Computed values

formula & symmetry & theory & volume [Å3/atom] \\
\hline
Rb$_2$MoSCl$_4$ & No. 12 & r2SCAN+U+rVV10 & 27.5 \\